Crystal & Symmetry & Method & E_form [eV atom⁻¹] \\
\hline
MgAg4 & I4/m & r²SCAN & -0.10 \\
AlW4Se8 & F-43m & r²SCAN & -0.57 \\